First-principles data

## pseudomorphic nickel on silver (111)
r²SCAN+rVV10 results
remark: this method missed its lab check on wetting
ΔE per atom for adding monolayer 1 from unstrained bulk metal (< 0 for wetting): 1.16 eV
layer-resolved formation energy per atom, ML 2, relative to unstrained bulk metal: 0.34 eV
layer-resolved formation energy per atom, ML 3, relative to unstrained bulk metal: 0.49 eV
areal energy cost of depositing the first monolayer from the bulk metal (negative if favorable): 2.59 J m⁻²
E_b per atom at 1 ML vs. free atoms (positive = bound): 3.68 eV
energy per atom to bury the first monolayer beneath the top substrate layer: -0.36 eV

## pseudomorphic gold on rhodium (110)
RPBE results
remark: the same calculation in r2SCAN+rVV10 missed its lab check on wetting
ΔE per atom for adding monolayer 1 from unstrained bulk metal (< 0 for wetting): -0.55 eV
layer-resolved formation energy per atom, ML 2, relative to unstrained bulk metal: -0.01 eV
layer-resolved formation energy per atom, ML 3, relative to unstrained bulk metal: 0.03 eV
areal energy cost of depositing the first monolayer from the bulk metal (negative if favorable): -0.84 J m⁻²
E_b per atom at 1 ML vs. free atoms (positive = bound): 3.01 eV
energy per atom to bury the first monolayer beneath the top substrate layer: 1.07 eV